{"compound": "C3Si3Sn2Ti2", "space_group": "P3m1", "method": "PET-OMat-S (machine-learned potential)", "mean atomic volume [A^3/atom]": 16}
{"compound": "PtPb3S4", "space_group": "Cmmm", "method": "SevenNet-0 (machine-learned potential)", "formation enthalpy [eV/atom]": -0.3}
{"compound": "TaWMoAl", "space_group": "F-43m", "method": "DFT (PBE)", "crystal density [g/cm3]": 12.46, "mean nearest-neighbour distance [angstrom]": 2.764, "lattice parameter a [angstrom]": 6.383, "average distance from the Ta site to its 8 nearest neighbors [angstrom]": 2.764}
{"compound": "AuIn2Sn", "space_group": "P3m1", "system": "on the lattice of In2CuSn", "method": "DFT (PBE)", "density of states N(E) averaged over approximately EF ± 0.2 eV [states/eV per atom]": 0.415}
{"compound": "ordered Ge1.5Si1.5N4", "space_group": "R-3m", "system": "+1.2% uniaxial strain along [1-100]", "method": "PET-OMat-S (machine-learned potential)", "mean atomic volume [A^3/atom]": 9}
{"compound": "MoNbW", "space_group": "P3m1", "system": "-2% biaxial strain in the (0001) plane", "method": "DFT (PBEsol)", "average electron speed at the Fermi level [10⁵ m/s]": 7.705, "total energy per atom referenced to zero strain [meV/atom]": 15.37, "mean in-plane normal stress in the tension-positive convention [GPa]": -7.527}
{"compound": "PbCa3O4", "space_group": "C2/m", "method": "MACE-MPA-0 (machine-learned potential)", "mean atomic volume [A^3/atom]": 15}
{"compound": "O6RuSr2Zr", "space_group": "P4/mmm", "method": "DFT-LDA", "remark": "doubtful", "formation enthalpy [eV/atom]": -2.9}
{"compound": "Ga2Ge2Te5", "space_group": "P-3m1", "method": "rVV10", "remark": "without LO-TO splitting", "highest Γ-point phonon frequency [1/cm]": 163}
{"compound": "CaCdO3Zn", "space_group": "P3m1", "system": "-1.5% biaxial strain in the (0001) plane", "method": "DFT (PBEsol)", "lattice parameter a [angstrom]": 3.460, "lattice constant c [angstrom]": 17.15, "crystal density [g/cm3]": 4.966, "mean nearest-neighbour distance [angstrom]": 2.073, "shortest Ca nearest-neighbour distance [angstrom]": 2.152, "first-shell Ca bond distance (max.) [angstrom]": 2.251}
{"compound": "Al4AsP2Sb", "space_group": "P-42m", "system": "-3.6% uniaxial strain along [110]", "method": "DFT (PBE)", "theoretical E_gap [eV]": 0.3}
{"compound": "LuAP", "space_group": "R3c", "system": "+1.6% biaxial strain in the (0001) plane", "method": "DFT (PBEsol)", "static εr": 24, "lab value": "LuAlO3 (hexagonal): static permittivity = 10 (film, accumulation capacitance)"}
{"compound": "ordered Sc0.5In0.5N", "space_group": "R-3m", "system": "+1% biaxial strain in the (10-10) plane", "method": "PET-OMAD-S+D3(BJ) (machine-learned potential)", "total energy per atom referenced to zero strain [meV/atom]": 2.756, "mean in-plane normal stress in the tension-positive convention [GPa]": 3.755}
{"compound": "O6Pb2ScTa", "space_group": "Pmm2", "method": "DFT (PBE)", "electron effective mass [m_0]": 0.35}
{"compound": "In4NSb3", "space_group": "Amm2", "method": "LAK", "theoretical E_gap [eV]": 0.0}
{"compound": "AlCoCu2", "space_group": "P3m1", "system": "at 10 GPa", "method": "DFT (PBEsol)", "density of states N(E) averaged over approximately EF ± 0.2 eV [states/eV per atom]": 0.723, "average electron speed at the Fermi level [10⁵ m/s]": 3.226, "spin polarization P close to the Fermi level [%]": -22.53, "maximum local spin moment [μ_B]": 0.658}
{"compound": "NbO8TaV2", "space_group": "Immm", "system": "+0.8% uniaxial strain along [001]", "method": "DFT (PBE)", "density of states N(E) averaged over approximately EF ± 0.4 eV [states/eV per atom]": 0.511, "spin polarization P close to the Fermi level [%]": 87.05, "maximum local spin moment [μ_B]": 1.675, "total energy per atom referenced to zero strain [meV/atom]": 0.614, "longitudinal stress in uniaxial tension (+) or compression (−) [GPa]": 2.465}
{"compound": "Al3As2P", "space_group": "I-4m2", "system": "+2.25% uniaxial strain along [100], other dimensions held", "method": "HSE06@PBE", "theoretical min. direct gap [eV]": 2.387}
{"compound": "AlGa2P3", "space_group": "I-4m2", "system": "+2% biaxial strain in the (001) plane", "method": "mBJ", "electron effective mass [m_0]": 0.37}
{"compound": "Cu2O", "space_group": "Pn-3m", "system": "+1.5% uniaxial strain along [111]", "method": "GW (G0W0 from PBE)", "remark": "doubtful: the result may have an error that comes from the set-up or the analysis", "theoretical min. direct gap [eV]": 1.058, "lab value": "unstrained Cu2O (Pn-3m): band gap = 2.1 eV (direct)"}
{"compound": "HPSr2", "space_group": "P4/mmm", "system": "on the lattice of Sr2AsH", "method": "DFT (PBE)", "remark": "doubtful: differences from other cells or methods may come from unequal k-meshes, smearings or other settings", "K0 [GPa]": 30}
{"compound": "ordered AlP0.25As0.75", "space_group": "P3m1", "method": "DFT-LDA", "theoretical E_gap [eV]": 1.5}
{"compound": "SnO2", "space_group": "C2", "system": "+2% biaxial strain in the (001) plane", "method": "PBE0@PBE", "theoretical min. direct gap [eV]": 4.706, "lab value": "SnO2 (P42/mnm): band gap = 3.5 eV (n-type electrode)"}
{"compound": "FeMnPd6", "space_group": "Fm-3m", "system": "+3% biaxial strain in the (001) plane", "method": "DFT (PBE)", "remark": "doubtful", "spin polarization P close to the Fermi level [%]": -27.60}
{"compound": "Al4As2PSb", "space_group": "P3m1", "method": "DFT-LDA", "mean atomic volume [A^3/atom]": 23}
{"compound": "Sc4GaN5", "space_group": "R-3m", "system": "on the lattice of Sc4InN5", "method": "DFT-LDA", "theoretical E_gap [eV]": 0.3}
{"compound": "Se4SnTi", "space_group": "I-4m2", "method": "MACE-MPA-0 (machine-learned potential)", "formation enthalpy [eV/atom]": -0.5}
{"compound": "ZrO2", "space_group": "Pca21", "method": "DFT (PBEsol)", "min. optical phonon freq. at Γ (imag. as negative) [1/cm]": 124.4}
{"compound": "GaInO3", "space_group": "R3c", "system": "+2% biaxial strain in the (10-10) plane, other dimensions held", "method": "HSE06@PBE", "theoretical min. direct gap [eV]": 3.005, "lab value": "unstrained GaInO3 (β-Ga2O3 type, C2/m): band gap = 3.3 eV (approximate)"}
{"compound": "In2N5Sc2Y", "space_group": "Imm2", "system": "-0.8% biaxial strain in the (001) plane", "method": "DFT (PBEsol)", "remark": "doubtful", "ε∞ (isotropic average)": 9.478, "direction-averaged n(0)": 3.079}
{"compound": "LaLiO12Pb2Ti4", "space_group": "I4/mmm", "method": "SCAN", "theoretical min. direct gap [eV]": 2.494}
{"compound": "Au2CuSn3", "space_group": "C2/m", "system": "-2.4% biaxial strain in the (100) plane", "method": "r2SCAN meta-GGA", "mean atomic volume [A^3/atom]": 21}